Computed values

At the r²SCAN with semicore states level, an O atom (bonded to 1 In and 2 Ga at 1.83 to 2.06 Å) in amorphous InGaZnO4 of low density (5.24 g/cm³) (defect-free, quenched sample 2) (remark: such values missed their lab check; a learned potential made the glass) shows a quadrupole coupling C_Q of ¹⁷O of 4.88 MHz.
According to a collision-limit estimate on CCSD(T)//PBE0-D3(BJ) with Lindemann falloff, the gas-phase reaction SiBr2I2 → SiBrI2 + Br (remark: not checked against measurements) has a log10 of an upper bound on the rate constant in s⁻¹ (300 °C, in 100 Pa of N2) of -15.7.
At the r2SCAN meta-GGA level, a Ga atom (with a share of the trapped electrons; neighbours O at 1.88, 1.94 and 1.95 Å; nearest metal Ga at 2.43 Å; 3.97 Å from the defect) at interstitial H (charge -1; as a hydroxyl; nearest metals Ga at 2.4 Å, Ga at 2.4 Å, Ga at 2.5 Å, Ga at 2.8 Å and Ga at 3.2 Å) in amorphous Ga2O3 (remark: such values missed their lab check; a learned potential made the glass; metals trap two of the electrons, and in HSE06 such forms are almost never as stable as charge +1; includes a lasting rearrangement of the glass) shows a quadrupole coupling C_Q of ⁷¹Ga of -26.8 MHz and a field-gradient asymmetry η of 0.54.
According to transition-state theory on RPBE//r²SCAN+rVV10, the reaction SiH3Cl(g) → SiH2Cl* + H* (dissociative adsorption) at the two atoms of the upper terrace's last dimer (bare Si and bare Si) on clean Si(001)-2x1, rebonded SB-stepped (A = 4.73 nm² per surface cell) (remark: r2SCAN+rVV10 missed its lab check on barriers; the steps were kept buckled, though a level form with spins is lower in some methods) has a log10 of the rate of crossing the barrier in s⁻¹ (from the gas at 1 Torr, per free site, 400 °C) of 0.1, a log10 of the rate of crossing the barrier in s⁻¹ (from the gas at 1 Torr, per free site, 600 °C) of 0.5, a log10 of the rate of crossing the barrier in s⁻¹ (from the gas at 1 Torr, per free site, 800 °C) of 0.8 and a log10 of the rate of crossing the barrier in s⁻¹ (from the gas at 1 Torr, per free site, 1000 °C) of 1.0.
According to rev-vdW-DF2//r²SCAN+rVV10, the reaction Hf(NMe2)4 → C8H23HfN4* + H* (by C-H scission; Hf(NMe2)4 = tetrakis(dimethylamido)hafnium) at a full inhibitor layer of acetylacetone (enol) (bound by Hacac → C5H7O2* + ½ H2; 2.7 per nm²) on clean Co(0001) surface (A = 1.47 nm² per cell) (remark: not checked against measurements; a product has no bond to the surface, and might desorb; the inhibitors move aside, over an unknown barrier) has a reaction energy (from the separated reactants to the adsorbed products) of 0.48 eV.
According to RPBE on rescaled r²SCAN geometries, a free-standing 0.64 nm thick (0001) film of Ru [P63/mmc] (3 atomic layers, with 7.9 O atoms/nm² adsorbed in an ordered layer on the top face, 300 K, current along [11-20]) (remark: not checked against measurements) has a ballistic conductance per width of 10.1 G₀/nm, a ballistic conductance per cross-sectional area of 1.21 ×10¹⁵ S/m², a ratio to the bulk's ballistic conductance per area of 0.846, a ratio to the bulk's conductivity (at the same constant relaxation time) of 0.504 and a ratio to the clean film's ballistic conductance (along the same crystal direction) of 0.755.
According to transition-state theory on rev-vdW-DF2//r²SCAN+rVV10, the reaction O-H* + SiMe3(NHSiMe3) → O-SiMe3* + SiMe3(NH2) (SiMe3(NHSiMe3) = hexamethyldisilazane) on methylated a-SiO2 representing SiOCH, with surface densities of 2.8 nm⁻² for Si-CH3 and 1.4 nm⁻² for OH (cell footprint 1.45 nm², gas pressure set to 10 Pa) (remark: this method missed its lab check on sticking probabilities; one patch of a glass that a learned potential made; the slab may have a lower form) has a log10 of the net rate per site in s⁻¹, ignoring competing reactions (150 °C) of -2.1, a log10 of the net rate per site in s⁻¹, ignoring competing reactions (250 °C) of -2.3, a log10 of the net rate per site in s⁻¹, ignoring competing reactions (350 °C) of -2.5 and a log10 of the net rate per site in s⁻¹, ignoring competing reactions (450 °C) of -2.6.
At the r²SCAN-D4//ωB97X-D3(BJ) level, gaseous CH3OO (name: methylperoxyl radical) (remark: this method's mean absolute error is over its lab check's limit) shows an adiabatic electron affinity of 0.92 eV.